DFT results

Formula; Space group; System; Functional; Remark; Interstitial Cl–vacancy binding energy without zero-point correction (positive = attractive) [eV]; Energy released when the vacancy captures an interstitial Cl atom (positive if exothermic, with r²SCAN zero-point correction) [eV]
Ta2AlC; P6_3/mmc, No. 194; Cl bound to the Ta vacancy, 3 Al and 1 Ta around the chlorine atom; PBEsol on rescaled r2SCAN geometries; not checked against measurements; 1.58; 1.59